{"formula": "Pt₂B", "sg": "Fm-3m", "xc": "PBEsol", "average volume per atom [Å^3/atom]": 13}
{"formula": "MgCd₂HgSSe₃", "sg": "Pm", "xc": "SG4", "formation enthalpy [eV atom⁻¹]": -0.6}
{"formula": "Ta₈Ga", "sg": "I4/mmm", "xc": "HSE06", "average volume per atom [Å^3/atom]": 18}
{"formula": "PdNiGe", "sg": "P4/nmm", "case": "(110) biaxial strain, ε = +0.75%", "xc": "r²SCAN", "unit-cell parameter a [Å]": 3.612, "c [Å]": 6.261, "crystal density [g cm⁻³]": 9.669, "mean nearest-neighbour distance [Å]": 2.401, "shortest bond length from Pd to its first coordination sphere [Å]": 2.475, "maximum distance from Pd to its first-shell neighbors [Å]": 3.106, "expt.": "unstrained PdNiGe (PbFCl type, P4/nmm): a = 3.595, c = 6.272 Å (X-ray diffraction), density 9.74 g/cm³ (X-ray density, X-ray diffraction)"}